According to r2SCAN, ScPdZn2 (Cmcm, No. 63) has an unsigned quadrupole coupling constant (QCC) of Pd of 153 MHz, a highest NQR transition frequency for Pd of 44.6 MHz, a zinc electric field gradient (Vzz) of -2.79 ×10²¹ V/m², a Zn-site field-gradient asymmetry parameter of 0.86, an unsigned quadrupole coupling constant (QCC) of Zn of 8.22 MHz and a highest NQR transition frequency for Zn of 2.22 MHz.